With DFT-LDA, we obtain for ZrO2:(Lu,Nb) in the polar Pca2₁ phase, on 3.12% and 3.12% of cation sites respectively (relaxed lattice parameters and positions (zero stress), one Zr30LuNbO64 SQS, no configurational averaging) a mean static dielectric constant at fixed strain of 24.8, a static k value along the long a-axis at fixed strain of 21.6, a strain-clamped static dielectric constant εbb of 27.1 and an εcc(0) at fixed strain, c being the polar axis of 25.7.
With DFT (r2SCAN), we obtain for P21/c Hf0.5Zr0.5O2 with 12.5% of the cations replaced by La, charge-balanced by O vacancies at 3.12% site concentration (on a (001) polar-phase template at +2% epitaxial strain, in its own energetically favored orientation, one Hf14Zr14La4O62 quasirandom configuration) (remark: not checked against measurements) a mean static dielectric constant at fixed strain of 20.4, a static out-of-plane κ at fixed strain, long and twofold axes in the film plane of 22.7, a mean optical dielectric constant of 4.61, a smallest principal component of the clamped static dielectric tensor of 17.7, an intermediate principal low-frequency dielectric constant at constant strain, ionic plus electronic of 20.7 and a largest principal static dielectric constant at fixed strain of 22.8.
Calculations on a Si atom (bonded to 3 H and N; Si-N 1.78 Å) of intact adsorbed trisilylamine on (2×2)-O_hcp/Ru(0001) at θ_O = 0.25 (adsorbed at an areal density of 0.99/nm²) with PBEsol ΔSCF on r2SCAN+rVV10 geometries (remark: not checked against measurements; at best metastable, as a reacted form is lower) yield a Si 2p3/2 XPS chemical shift vs. Si bonded to 3 H and N in the free SiH3(NSi2H6) molecule, corrected by adding the work function of the surface without the adsorbate of -0.86 eV.
With PBEsol on HSE06 geometries, we obtain for Tc in an interstitial position in silicon (Si) (charge 0, spin 1/2, about D2d symmetry, nucleus: Si with 4 Si at 2.33 to 2.39 Å and 1 Tc at 2.45 Å, 2.45 Å from the atom with the most spin, mean of 4 alike) (remark: not a gapped ground state in this method; sensitive to the k-mesh; the isotropic part lacks core polarization) an A_iso(²⁹Si) of -5.11 MHz and an axial spin-dipolar term b of the ²⁹Si A-tensor (A∥ = a_iso + 2b) of -4.33 MHz.